Compound  Symmetry  Case  Method  Result
NNb2Zr  P4/nmm  -  PBEsol+DMFT  largest persistent d-electron local moment in the paramagnet 0.144 μ_B; largest instantaneous d-shell magnetic moment 1.734 μ_B; quasiparticle mass enhancement 1.100
NbNi  Pmma  -  PBEsol+DMFT  largest persistent d-electron local moment in the paramagnet 0.154 μ_B; largest instantaneous d-shell magnetic moment 1.758 μ_B; quasiparticle mass enhancement 1.280
CoGaPdSr  P21/m  2/2 superlattice  PBEsol+DMFT  largest persistent d-electron local moment in the paramagnet 0.878 μ_B; largest instantaneous d-shell magnetic moment 1.558 μ_B; quasiparticle mass enhancement 2.462
Ba2CuLiO4  P4/mmm  -  PBEsol+DMFT  largest persistent d-electron local moment in the paramagnet 0.017 μ_B; largest instantaneous d-shell magnetic moment 0.799 μ_B
OTi6  P-31m  -  PBEsol+DMFT  largest persistent d-electron local moment in the paramagnet 0.113 μ_B; largest instantaneous d-shell magnetic moment 1.646 μ_B; quasiparticle mass enhancement 1.237
Rh3Ti  Pm-3m  -  PBEsol+DMFT  largest persistent d-electron local moment in the paramagnet 0.079 μ_B; largest instantaneous d-shell magnetic moment 1.555 μ_B; quasiparticle mass enhancement 1.145
As2HfMn2  I4/mmm  -  PBEsol+DMFT  largest persistent d-electron local moment in the paramagnet 0.455 μ_B; largest instantaneous d-shell magnetic moment 1.936 μ_B; quasiparticle mass enhancement 1.475
RhCu4  I4/m  -  PBEsol+DMFT  largest persistent d-electron local moment in the paramagnet 0.093 μ_B; largest instantaneous d-shell magnetic moment 1.097 μ_B; quasiparticle mass enhancement 1.109